Calculated properties

crystal, space group, system, functional, result
Tl2CdO2Cl4, C2/m, (001) surface, "HSE06, with the vacuum from r²SCAN+rVV10", ionization potential from the HSE06 hybrid functional 8.46 eV; depth of the HSE06 conduction band edge below the vacuum level at the most stable surface 5.89 eV
trigonal CsAlMo2O8, "P-3m1, No. 164", -, r²SCAN, electron self-trapping energy 0.86 eV; electron polaron level below the CBM 1.99 eV; depth of the self-trapped electron level on Mo 1.99 eV